First-principles data

1. gaseous Ru(O2CH), name: (formato)ruthenium: ωB97M-V//ωB97X-D3(BJ) (remark: not checked against measurements; not a one-electron transition, so may not be a spectrum's first strong band) E(neutral) − E(anion) with both at the neutral equilibrium geometry 0.82 eV, negative-ion vertical detachment energy 1.18 eV
2. gaseous MoI5, name: molybdenum pentaiodide: PBE0-D3(BJ)//ωB97X-D3(BJ) (remark: not checked against measurements; probably a little low, as the bonds to iodine come out too short) E(neutral) − E(anion) with both at the neutral equilibrium geometry 3.41 eV, negative-ion vertical detachment energy 3.91 eV
3. gaseous MoCl(CO), name: carbonylchloromolybdenum: ωB97M-V//ωB97X-D3(BJ) (remark: not checked against measurements; an electronic state is unsure) E(neutral) − E(anion) with both at the neutral equilibrium geometry 1.13 eV
4. gaseous MnI2, name: manganese diiodide: r2SCAN-D4//ωB97X-D3(BJ) (remark: not checked against measurements; probably a little low, as the bonds to iodine come out too short) E(neutral) − E(anion) with both at the neutral equilibrium geometry 1.47 eV, negative-ion vertical detachment energy 1.50 eV